Simulation summary

Task: estimate the AM05 result for Y substituting for Ca in SrCa2Mg9 in R-3m (1 in 8) (remark: doubtful: it includes the strain energy of another functional's geometry).
Answer: substitution energy 0.1 eV

Q: What does HSE06 hybrid DFT give for a neutral V_{Zr} center in ordered Hf1.5Zr0.5N in No. 12 (cell size N_atoms = 36)?
A: The electronic density of states near the Fermi level (within about 0.4 eV) is 0.470 states/eV per atom.

Q: What does r2SCAN meta-GGA give for Sn2V in No. 180?
A: The elastic stiffness constant C13 is 54.00 GPa, the elastic stiffness constant C33 is 223.1 GPa, the elastic stiffness constant C44 is 58.04 GPa, the highest spin moment of any atom is 1.249 μB, the Poisson's ratio (Hill) is 0.255 and the speed of sound (longitudinal, polycrystalline) is 4.704 km s⁻¹.

Task: estimate the TM result for Mn substituting for Ni in MgNi2 in Fd-3m (1 in 16) (remark: doubtful: it includes the strain energy of another functional's geometry).
Answer: substitution energy 0.3 eV

Q: What does HSE03 give for Ca2Ir4ZnGa3 in P-4m2?
A: The electronic density of states near the Fermi level (within about 0.4 eV) is 0.315 states/eV per atom.

Task: estimate the SOGGA result for a (100)-oriented Rh2LaSi2N surface in No. 139 (6.0 Å slab).
Answer: E_vac − E_F 3.9 eV

Q: What does r2SCAN-L give for SnZnSi2O7 in No. 15?
A: The computed max. energy gap near E_F is 3.295 eV and the computed ε(lowest unoccupied) − ε(highest occupied) is 3.295 eV.

Task: estimate the optB86b-vdW+SOC result for a (111)-cut slab of GaTi3 (t ≈ 9 Å, outermost Ga atoms replaced with Al).
Answer: E_vac − E_F 4.6 eV

Q: What does HSE06 hybrid DFT give for a (010)-oriented V2SrO6 surface in No. 12 (5.4 Å slab)?
A: The computed E_g^dir is 3.747 eV.

Task: estimate the r2SCAN+D3(BJ)-ATM+SOC result for a (100)-oriented TlCs2Sb surface in No. 44 (11.5 Å slab).
Answer: ionization potential 2.1 eV

Q: What does HSE06 hybrid DFT give for a (010)-oriented In5NP2As2 surface in No. 8 (8.2 Å slab)?
A: The conduction band minimum below the vacuum level is 4.0 eV.

Q: What does mBJ give for Ga4As2PBi in No. 111?
A: The average electron effective mass is 0.06 m₀.

Q: What does r2SCAN meta-GGA give for a neutral Vac_{Ti} center (6-fold site) in VTi10Sb5 in No. 5 (32-atom supercell, elemental reference states)?
A: The defect formation enthalpy ΔH_f is 1.3 eV.

Q: What does DFT (PBEsol) give for a neutral V_{Zn} center in GaZn2 in No. 139 (27-atom supercell, Ga-rich conditions)?
A: The defect formation enthalpy ΔH_f is 0.3 eV.

Q: What does SevenNet-0 (machine-learned potential) give for Ir3Nb in No. 166?
A: The bulk modulus B_0 is 307 GPa.

Task: estimate the HSE06 hybrid DFT result for ordered Sc0.375Ga0.25Al0.375N in No. 156.
Answer: computed max. energy gap near E_F 3.833 eV and computed ε(lowest unoccupied) − ε(highest occupied) 3.833 eV